| Crystal | Space group | Method | Electronic density of states near the Fermi level (within about 0.2 eV) [states/eV per atom] | Fermi velocity averaged over the Fermi surface [10⁵ m/s] |
|---|---|---|---|---|
| orthorhombic nickel monophosphide | Cmcm, orthorhombic | GGA-PBEsol | 0.408 | 6.365 |